Calculated properties

Task: estimate the PBE+D3(BJ) result for cubic dimagnesium stannide (110) (11.9 Å film) (remark: doubtful: it includes the strain energy of another functional's geometry).
Answer: surface energy 0.84 J/m2

Task: estimate the GGA-PBEsol result for the (010) surface of TaMo [Cmmm] (9.3 Å film) (remark: doubtful: it includes the strain energy of another functional's geometry).
Answer: surface energy 2.78 J/m2

Q: What does GGA-PBE give for the (100) surface of ZrTiSi2 [Pmn21] (7.5 Å film)?
A: The surface energy is 1.83 J/m2.

Q: What does GGA-PBEsol give for hexagonal close-packed yttrium (0001) (13.9 Å film)?
A: The surface energy is 1.11 J/m2.